formula	space group	case	theory	remark	specific surface energy [J/m^2]
YAlCO	P63mc	(11-20) surface, 5.1 Å film	HSE06 hybrid DFT	-	1.9
intermetallic InAu$_{3}$Sn(100) surface	Pmmn, orthorhombic	11.1 Å film	PET-OMat-S (machine-learned potential)	-	0.5
(010)-oriented PtPdRb2O4 surface	Amm2, orthorhombic	film 7.3 angstroms in thickness	HSE06 hybrid DFT	doubtful: it includes the strain energy of another functional's geometry	0.2
intermetallic Ti$_{5}$Ni$_{3}$(110) surface	P4/mmm, tetragonal	10.5 Å film	SevenNet-0 (machine-learned potential)	-	1.6
AgScTe$_{2}$O$_{8}$(010) surface	Cmmm, orthorhombic	3.6 Å film	r2SCAN meta-GGA	-	0.5
intermetallic Pd$_{3}$Ag$_{2}$Sn(010) surface	Cmmm, orthorhombic	6.1 Å film	r2SCAN meta-GGA	-	1.3
ordered W$_{0.5}$Mo$_{0.5}$Ge$_{2}$(110) surface	P4/mmm, tetragonal	11.7 Å film	HSE06 hybrid DFT	doubtful: it includes the strain energy of another functional's geometry	2.1
intermetallic MoRu$_{7}$(11-20) surface	P-6m2, hexagonal	4.1 Å film	HSE06 hybrid DFT	doubtful: it includes the strain energy of another functional's geometry	3.2
intermetallic Sc$_{3}$Pd$_{7}$(100) surface	C2/m, monoclinic	21.1 Å film	WC	doubtful: it includes the strain energy of another functional's geometry	1.7
Ca3Au4Ge2	C2/m	(110) surface, 8.2 Å film	DFT (PBEsol)	-	1.0
intermetallic Ti$_{2}$TaMo$_{2}$(0001) surface	R-3m, rhombohedral	9.2 Å film	SCAN+rVV10	-	2.7
WRb$_{2}$F$_{4}$Cl$_{2}$(010) surface	C2/m, monoclinic	9.2 Å film	PET-MAD-S 1.6 (machine-learned potential)	-	0.4
cerium yttrium sulfide CeY$_{3}$S$_{6}$	P2$_{1}$/m, monoclinic	(010) facet, 7.8 Å film	MACE-MPA-0 (machine-learned potential)	-	0.7
NiCu2	P-3m1	(0001) surface, 6.1 Å film	HSE06 hybrid DFT	doubtful: it includes the strain energy of another functional's geometry	1.3
MoFePtNi	I-4m2	(100) surface, 5.4 Å film	MACE-MPA-0 (machine-learned potential)	-	2.4
intermetallic Zr$_{6}$MoRh(100) surface	I4/mmm, tetragonal	7.0 Å film	PET-OMAD-S (machine-learned potential)	-	1.6